non-crystalline Ga-Zn oxide of metal composition Ga:Zn = 1:5, O atom (bonded to 1 Ga and 3 Zn; 3.54 Å from the defect) at interstitial H (charge +1; as a hydroxyl; nearest metals Zn at 2.4 Å, Zn at 2.5 Å, Zn at 2.6 Å, Zn at 2.8 Å and Zn at 2.8 Å) | r2SCAN (remark: such values missed their lab check; a learned potential made the glass) | ¹⁷O NMR quadrupolar coupling parameter C_Q: 2.50 MHz | asymmetry parameter η of the electric field gradient tensor: 0.65
a-InGaZnO (In:Ga:Zn = 3:2:1), O atom (bonded to 3 Ga; 3.82 Å from the defect) at interstitial H (charge -1; as H on metal; nearest metals Zn at 1.7 Å, In at 1.8 Å, In at 2.6 Å, In at 3.3 Å and Ga at 3.7 Å) | r2SCAN (remark: such values missed their lab check; a learned potential made the glass; usually not the lowest form at this charge) | ¹⁷O NMR quadrupolar coupling parameter C_Q: 5.74 MHz | asymmetry parameter η of the electric field gradient tensor: 0.27
non-crystalline In-Zn oxide of metal composition In:Zn = 5:1, O atom (bonded to 2 In and 2 Zn at 1.91 to 2.34 Å), quenched, defect-free, sample ID 5 | r²SCAN with semicore states (remark: such values missed their lab check; a learned potential made the glass) | ¹⁷O NMR quadrupolar coupling parameter C_Q: 1.13 MHz
non-crystalline Ga-Zn oxide of metal composition Ga:Zn = 1:1, O atom (bonded to 2 Ga and 2 Zn at 1.86 to 2.14 Å), quenched, defect-free, sample ID 4 | LAK on r²SCAN geometries (remark: such values missed their lab check; a learned potential made the glass) | ¹⁷O NMR quadrupolar coupling parameter C_Q: -2.08 MHz
a-InGaZnO (In:Ga:Zn = 4:1:1), O atom (bonded to 4 In; 3.70 Å from the defect) at an O vacancy (charge +2; the missing O was bonded to 3 In; nearest metals In at 2.3 Å, In at 2.5 Å, In at 2.8 Å, In at 3.0 Å and In at 3.1 Å) | HSE06 on r²SCAN geometries (remark: such values missed their lab check; a learned potential made the glass) | ¹⁷O NMR quadrupolar coupling parameter C_Q: -2.59 MHz
non-crystalline Ga-Zn oxide of metal composition Ga:Zn = 2:1, O atom (bonded to 2 Ga and 1 Zn; 3.54 Å from the defect) at interstitial H (charge +1; as a hydroxyl; nearest metals Zn at 2.3 Å, Ga at 2.4 Å, Zn at 2.5 Å, Ga at 2.7 Å and Ga at 3.2 Å) | r2SCAN (remark: such values missed their lab check; a learned potential made the glass; includes a lasting rearrangement of the glass) | ¹⁷O NMR quadrupolar coupling parameter C_Q: 5.93 MHz | asymmetry parameter η of the electric field gradient tensor: 0.87
non-crystalline In-Ga oxide of metal composition In:Ga = 1:5, O atom (bonded to 3 Ga; 3.66 Å from the defect) at interstitial H (charge -1; as a hydroxyl; nearest metals Ga at 2.4 Å, In at 2.6 Å, Ga at 2.7 Å, Ga at 2.9 Å and Ga at 2.9 Å) | r2SCAN (remark: such values missed their lab check; a learned potential made the glass; metals trap two of the electrons, and in HSE06 such forms are almost never as stable as charge +1) | ¹⁷O NMR quadrupolar coupling parameter C_Q: 4.47 MHz | asymmetry parameter η of the electric field gradient tensor: 0.41
non-crystalline In-Zn oxide of metal composition In:Zn = 1:5, O atom (bonded to 1 In and 3 Zn at 1.99 to 2.15 Å), quenched, defect-free, sample ID 4 | LAK on r²SCAN geometries (remark: such values missed their lab check; a learned potential made the glass) | ¹⁷O NMR quadrupolar coupling parameter C_Q: -1.72 MHz
a-InGaZnO (In:Ga:Zn = 2:1:2), O atom (bonded to 1 In and 3 Zn at 2.00 to 2.19 Å), quenched, defect-free, sample ID 7 | r²SCAN with semicore states (remark: such values missed their lab check; a learned potential made the glass) | ¹⁷O NMR quadrupolar coupling parameter C_Q: -2.55 MHz
non-crystalline In-Ga oxide of metal composition In:Ga = 3:1, O atom (bonded to 4 In; 2.98 Å from the defect) at an O vacancy (charge 0; the missing O was bonded to 4 In; nearest metals In at 1.8 Å, In at 2.0 Å, In at 2.4 Å, In at 2.6 Å and In at 3.3 Å) | r2SCAN (remark: such values missed their lab check; a learned potential made the glass; it may ionize in a larger cell) | ¹⁷O NMR quadrupolar coupling parameter C_Q: -2.39 MHz | asymmetry parameter η of the electric field gradient tensor: 0.32
non-crystalline In-Ga oxide of metal composition In:Ga = 1:1, O atom (bonded to 2 In and 1 Ga; 3.64 Å from the defect) at interstitial H (charge +1; as a hydroxyl; nearest metals Ga at 2.4 Å, Ga at 2.5 Å, In at 2.6 Å, In at 2.6 Å and In at 2.7 Å) | r2SCAN (remark: such values missed their lab check; a learned potential made the glass; the sign means little, as η is near 1) | ¹⁷O NMR quadrupolar coupling parameter C_Q: 3.75 MHz | asymmetry parameter η of the electric field gradient tensor: 0.90
amorphous InGaZnO4 of low density (5.53 g/cm³), O atom (bonded to 4 In; 3.40 Å from the defect) at interstitial H (charge +1; as a hydroxyl; nearest metals In at 2.5 Å, In at 2.6 Å, Ga at 2.9 Å, In at 3.2 Å and In at 3.5 Å) | r2SCAN (remark: such values missed their lab check; a learned potential made the glass) | ¹⁷O NMR quadrupolar coupling parameter C_Q: 3.46 MHz | asymmetry parameter η of the electric field gradient tensor: 0.83